Calculated properties

formula; space group; system; theory; remark; result
adsorbed CH2C(CH)CH2 on Ru(0001) with preadsorbed O at 12.6 atoms/nm²; -; supercell area of 1.59 nm²; rev-vdW-DF2; -; "q_ads (Bader) -0.15 e; ΔΦ (after minus before adsorption) -0.60 eV; highest adsorbate normal-mode frequency (harmonic approximation) 3151 cm-1"
one Pt atom on free-standing pristine monolayer 1H-MoS2, at 2% biaxial tension; -; -; r2SCAN+rVV10; this method missed its lab check; "maximum binding energy over all sites, relative to the free atom (positive = bound) 3.26 eV; transition-state energy for penetration relative to the free atom -0.11 eV; most favorable site energy measured from bulk platinum 2.85 eV; transition-state energy for passing through the sheet, relative to bulk Pt 6.00 eV"
a free-standing (10-10) film of 6 cation layers cut from wurtzite (P63mc) AlN; -; 2×1 cell, with 1 NH3 taken up on each face per 31 Å² cell; r2SCAN+rVV10; not checked against measurements; "interlayer relaxation between cation layers 1 and 2 relative to the bulk (numbered from the surface, averaged over both faces) 0.1 %; interlayer relaxation between cation layers 2 and 3 relative to the bulk (numbered from the surface, averaged over both faces) -0.1 %; interlayer relaxation between cation layers 3 and 4 relative to the bulk (numbered from the surface, averaged over both faces) 0.0 %"
the aqueous cleavage of the Si-H bond of SiH(SiH3)2-H (a cluster model of silicon) by HCl; -; 3 further explicit waters, etchant at 1 mol/L, its parts already together, direct path with no adduct; LC-ωPBE-D3(BJ)/SMD//B3LYP-D4; this method missed its lab check; "Gibbs free energy barrier at 25 °C (largest rise from the reactants or any preceding minimum) 105.3 kJ/mol; log10 of the per-bond transition state theory rate in s⁻¹ at 25 °C with 1 M preformed etchant complex -5.7"
amorphous mixed oxide of indium, gallium and zinc in the atomic proportions 3:1:2; -; In atom (bonded to 6 O at 2.13 to 2.33 Å), quenched structure 1, no defects; r2SCAN with semicore states; "such values missed their lab check, which had only other elements; a learned potential made the glass"; ¹¹⁵In NMR quadrupolar coupling parameter C_Q -216 MHz
corundum (Al2O3); -; C_Al–V_Al complex, charge +1, spin 3/2, about C1 symmetry, nucleus: O with 4 Al at 1.85 to 2.07 Å, 2.44 Å from the atom with the most spin; HSE; "a state with opposed spins is lower; the ground state is unsure; the sign means little, as η is near 1"; "¹⁷O NQCC 0.82 MHz; nuclear quadrupole coupling asymmetry η 0.93"
interstitial O in amorphous InGaZnO4 (cooled at 3 K/ps); -; at a site where it rests at charge 0 as a peroxide ion, with O bonded to Ga at 2.04 Å, Zn at 2.13 Å, In at 2.27 Å, and O bonded to In at 2.16 Å, In at 2.20 Å; HSE06 (relaxed in HSE06); "a learned potential made the glass; not checked against measurements, and a related check on crystals missed; one site in one model; includes a lasting rearrangement of the glass"; effective correlation energy U -1.17 eV
non-crystalline Si3N4 with 4.3 surface NH2 and 4.3 surface NH per square nanometer; -; "reaction [C5H7O2]* + HfCl4 → Cl* + [C5H7O2]HfCl3 at a full inhibitor layer of acetylacetone (enol) (bound by Hacac + NH2* → C5H7O2* + NH3; 3.4 per nm²), less one molecule per cell,, 1.16 nm² slab cell, gas phase at 10 Pa"; transition-state theory on optB88-vdW//r2SCAN+rVV10; "not checked against measurements; an unconfirmed saddle; its edge-sharing tetrahedra may be unusually reactive; one patch of a glass that a learned potential made; the separated products may be too high; the slab has a lower form; with estimated vibrations"; "log10 of the net rate per site in s⁻¹ at 150 °C, ignoring competing reactions -10.6; log10 of the net rate per site in s⁻¹ at 250 °C, ignoring competing reactions -6.2; log10 of the net rate per site in s⁻¹ at 350 °C, ignoring competing reactions -5.1"
the aqueous cleavage of the Ge-Ge bond of GeH3-GeH3 (a cluster model of germanium) by HF2⁻; -; 3 further explicit waters, etchant at 1 mol/L, direct path with no adduct; ωB97M-V/SMD//B3LYP-D4; this method missed its lab check; "Eel(reactant complex) − Eel(separated reactants) -19.0 kJ/mol; relative electronic energy of the bond-cleaved intermediate with a new group on the central atom (separated reactants as zero) 89.1 kJ/mol; electronic energy of TS2 (H transfer) relative to the separated reactants 98.4 kJ/mol; electronic energy ΔE of the product complex referenced to the free reactants -22.2 kJ/mol"
an isolated pair of neutral Co and Bi atoms; -; lowest electronic state found, relative to the separate atoms; scalar-relativistic Hartree-Fock; "not checked against measurements; lacks spin-orbit coupling, which matters here"; "interaction energy at a separation of 1.6 Å 18.47 eV; interaction energy at a separation of 1.8 Å 8.771 eV; interaction energy at a separation of 2 Å 4.219 eV; interaction energy at a separation of 2.2 Å 2.122 eV"
anatase TiO2 with 2 Sc for Ti and 1 W for Ti in 8 formula units; -; lowest arrangement found, stress-free, space group Cm; r2SCAN+rVV10; not checked against measurements; "mean titanium–ligand distance 1.948 Å; shortest Ti bond length 1.837 Å; ECN of Ti 5.8; largest deviation of Ti from its ideal lattice site 0.13 Å; mean scandium–ligand distance 2.064 Å; shortest Sc bond length 2.026 Å"
monoclinic HfO2; P21/c, No. 14; Ir_Hf defect, M_tot = 0 μ_B at q = -5, M_tot = 1 μ_B at q = -6, metastable state at q = -5; DD-r2SCAN; "the same atoms are lower as another defect; an unsure charge correction; the host also self-traps holes; such values missed their lab check"; classical (Franck-Condon) emission energy for radiative hole capture at charge -6 4.57 eV
SiClI2* → SiI2* + Cl* on Co/Si-terminated CoSi2(110); -; -; rev-vdW-DF2; "not checked against measurements; an adsorbate has partly split"; reaction energy with each species adsorbed separately 0.03 eV
reaction of Ni(tmeda)Cl2* with AlI2* to form Ni(tmeda)Cl* and AlClI2* on Al/Ni-terminated NiAl(110); -; tmeda: tetramethylethylenediamine; rev-vdW-DF2; "this method puts whole depositions too far uphill; a pose with a barely broken bond is lower"; reaction energy with each species adsorbed separately -1.24 eV
a-TiO2 with an OH site density of 4.1 sites/nm²; -; "tetrakis(dimethylamido)titanium adsorbed on a full inhibitor layer of butanethiol (bound by BuSH + OH* → C4H9S* + H2O; 2.7 per nm²), surface cell area 1.46 nm²"; transition-state theory on HSE06-D3(BJ)//r2SCAN+rVV10; "not checked against measurements; one patch of a glass that a learned potential made; with estimated vibrations"; "Arrhenius activation energy of molecular desorption at 250 °C 1.41 eV; base-10 logarithm of the rate constant for desorption of the intact molecule in s⁻¹ at 150 °C 7.4; base-10 logarithm of the rate constant for desorption of the intact molecule in s⁻¹ at 250 °C 10.7; base-10 logarithm of the rate constant for desorption of the intact molecule in s⁻¹ at 350 °C 12.9"
a-SiO2 with an OH site density of 4.1 sites/nm²; -; "bis(ethylcyclopentadienyl)ruthenium adsorbed on a full inhibitor layer of HCOOH (bound by HCOOH + OH* → CHO2* + H2O; 4.1 per nm²), less one molecule per cell,, surface cell area 1.45 nm²"; transition-state theory on HSE06-D3(BJ)//r2SCAN+rVV10; "not checked against measurements; one patch of a glass that a learned potential made; the slab has a lower form; with estimated vibrations"; "Arrhenius activation energy of molecular desorption at 250 °C 0.79 eV; base-10 logarithm of the rate constant for desorption of the intact molecule in s⁻¹ at 150 °C 8.8; base-10 logarithm of the rate constant for desorption of the intact molecule in s⁻¹ at 250 °C 10.6; base-10 logarithm of the rate constant for desorption of the intact molecule in s⁻¹ at 350 °C 11.9"